According to r2SCAN meta-GGA, CrB-type calcium monosilicide (under 2 GPa) (remark: doubtful) has a mean Fermi velocity of 3.568 10⁵ m/s. According to DFT-LDA, IrNb (Pmma) (lattice fixed to that of WIr) (remark: doubtful) has a mean Fermi velocity of 4.558 10⁵ m/s.